formula, theory, remark, effective work function (EWF) [eV]
Fe3Ru on amorphous Al2O3, r²SCAN, a learned potential made the glass; this method failed a lab check: effective work function on HfO₂, 4.61
Au3Ni/a-HfO2 stack, r²SCAN, a learned potential made the glass; this method failed a lab check: effective work function on HfO₂, 4.68
Sr3Hf/a-Al2O3 stack, r²SCAN, a learned potential made the glass; this method failed a lab check: effective work function on HfO₂, 3.40